Computed values

* Ni3Sb2 (space group Ibam), -1% biaxial strain in the (001) plane: HISS V/N 15 Å^3/atom
* SiGeC2 (space group P3m1), at 2 GPa: MS0 V/N 11 Å^3/atom
* CoMo4Ti5 (space group P4/mmm): r2SCAN+rVV10 V/N 15 Å^3/atom
* CoMnV6 (space group Cmmm), -0.75% biaxial strain in the (010) plane: hybrid DFT (HSE06) V/N 12 Å^3/atom